First-principles data

DFT-r2SCAN predicts that Y4N2SeS2 [C2/m, #12] has an Y-projected mean phonon frequency of 170 cm⁻¹, a N-projected mean phonon frequency of 466 cm⁻¹, a Se-projected mean phonon frequency of 159 cm⁻¹ and a S-projected mean phonon frequency of 211 cm⁻¹.
DFT-r2SCAN predicts that InAuS [P21/c, #14] has an Au-projected mean phonon frequency of 91 cm⁻¹, an In-projected mean phonon frequency of 124 cm⁻¹ and a S-projected mean phonon frequency of 252 cm⁻¹.
DFT-r2SCAN gives ZrPO4F [C2/c, #15] a Zr-projected mean phonon frequency of 231 cm⁻¹, a P-projected mean phonon frequency of 649 cm⁻¹, an O-projected mean phonon frequency of 505 cm⁻¹ and a F-projected mean phonon frequency of 292 cm⁻¹.
DFT-r2SCAN predicts that WNa3O4Cl [P4/nmm, #129] has a Na-projected mean phonon frequency of 181 cm⁻¹, a W-projected mean phonon frequency of 191 cm⁻¹, an O-projected mean phonon frequency of 439 cm⁻¹ and a Cl-projected mean phonon frequency of 155 cm⁻¹.
DFT-r2SCAN predicts that TaAuS2 [P-6m2, #187] has an Au-projected mean phonon frequency of 73 cm⁻¹, a Ta-projected mean phonon frequency of 160 cm⁻¹ and a S-projected mean phonon frequency of 346 cm⁻¹.
r2SCAN+rVV10 gives BiAsSe [Pnma, #62] a DOS-weighted average phonon frequency ωav of 117 cm⁻¹, a ΘD from the first moment of the phonon DOS of 224 K, a largest gap in the vibrational density of states (VDOS) of 7 cm⁻¹, a phonon zero-point energy EZP of 21.7 meV/atom and a specific isochoric heat capacity cv at T = 298 K of 0.200 J/(g K).
DFT-r2SCAN gives Rb2GeSi3O9 [P63/m, #176] a Rb-projected mean phonon frequency of 92 cm⁻¹, a Ge-projected mean phonon frequency of 285 cm⁻¹, a Si-projected mean phonon frequency of 597 cm⁻¹ and an O-projected mean phonon frequency of 515 cm⁻¹.
DFT-r2SCAN predicts that Th2NaK3O6 [C2/c, #15] has a K-projected mean phonon frequency of 133 cm⁻¹, a Na-projected mean phonon frequency of 153 cm⁻¹, a Th-projected mean phonon frequency of 129 cm⁻¹ and an O-projected mean phonon frequency of 323 cm⁻¹.
DFT-r2SCAN predicts that TiAsTe [Immm] has a Ti-projected mean phonon frequency of 235 cm⁻¹, an As-projected mean phonon frequency of 162 cm⁻¹ and a Te-projected mean phonon frequency of 127 cm⁻¹.
DFT-r2SCAN gives Be2Y2SiO7 [P-421m, #113] an Y-projected mean phonon frequency of 187 cm⁻¹, a Be-projected mean phonon frequency of 692 cm⁻¹, a Si-projected mean phonon frequency of 598 cm⁻¹ and an O-projected mean phonon frequency of 496 cm⁻¹.
DFT-r2SCAN gives orthorhombic Cu3AsS4 a DOS-weighted average phonon frequency ωav of 200 cm⁻¹, a ΘD from the first moment of the phonon DOS of 383 K, a largest gap in the vibrational density of states (VDOS) of 67 cm⁻¹, a phonon zero-point energy EZP of 37.1 meV/atom and a specific isochoric heat capacity cv at T = 298 K of 0.462 J/(g K).
r2SCAN+rVV10 gives Bi2Te [P-3m1] a Bi-projected mean phonon frequency of 72 cm⁻¹ and a Te-projected mean phonon frequency of 87 cm⁻¹.
DFT-r2SCAN gives Pb2UO2(PO4)2 [P-1] a Pb-projected mean phonon frequency of 74 cm⁻¹, a U-projected mean phonon frequency of 147 cm⁻¹, a P-projected mean phonon frequency of 630 cm⁻¹ and an O-projected mean phonon frequency of 465 cm⁻¹.
DFT-r2SCAN gives Gd2ZnO4 [C2/m] a Gd-projected mean phonon frequency of 143 cm⁻¹, a Zn-projected mean phonon frequency of 165 cm⁻¹ and an O-projected mean phonon frequency of 396 cm⁻¹.
DFT-r2SCAN gives B2 InLa a La-projected mean phonon frequency of 86 cm⁻¹ and an In-projected mean phonon frequency of 84 cm⁻¹.
DFT-r2SCAN predicts that Ru2Dy2O7 [Fd-3m, #227] has a Dy-projected mean phonon frequency of 124 cm⁻¹, a Ru-projected mean phonon frequency of 246 cm⁻¹ and an O-projected mean phonon frequency of 443 cm⁻¹.